[GGA-PBEsol] Li6S5Sb2Se (space group #1): mean bond length at the Se site for 5-fold coordination = 2.597 Å